Computed values

orthorhombic Pt3Ge2 (No. 62) | r²SCAN | platinum 5d density of states at the Fermi energy per eV per platinum atom 0.25 | germanium 4s density of states at the Fermi energy per eV per germanium atom 0.064 | germanium 4p density of states at the Fermi energy per eV per germanium atom 0.23
monoclinic GdCI (No. 12) | r2SCAN+rVV10 | gadolinium 5d density of states at the Fermi energy per eV per gadolinium atom 0.34 | gadolinium 4f density of states at the Fermi energy per eV per gadolinium atom 0.048 | carbon 2p density of states at the Fermi energy per eV per carbon atom 0.19 | iodine 5p density of states at the Fermi energy per eV per iodine atom 0.040
tetragonal U2MnCo3Si4 (No. 115) | r²SCAN | uranium 6d density of states at the Fermi energy per eV per uranium atom 0.29 | uranium 5f density of states at the Fermi energy per eV per uranium atom 1.47 | manganese 3d density of states at the Fermi energy per eV per manganese atom 0.29 | cobalt 3d density of states at the Fermi energy per eV per cobalt atom 0.48 | silicon 3p density of states at the Fermi energy per eV per silicon atom 0.14
Pd8Cu2Ga (C2/m) | r²SCAN | palladium 4d density of states at the Fermi energy per eV per palladium atom 0.98 | copper 3d density of states at the Fermi energy per eV per copper atom 0.25 | gallium 4s density of states at the Fermi energy per eV per gallium atom 0.086 | gallium 4p density of states at the Fermi energy per eV per gallium atom 0.17